DFT results

Calculations on ZnWO4 [C2/c] with r2SCAN and r2SCAN+rVV10 yield a highest polar longitudinal frequency of 933 cm-1.